gaseous NBr / PBE0-D3(BJ) / R(N-Br), central atom-ligand 1.768 Å / IAO partial charge of the central N atom -0.30 e / QTAIM atomic charge q(N) at the central atom -0.28 e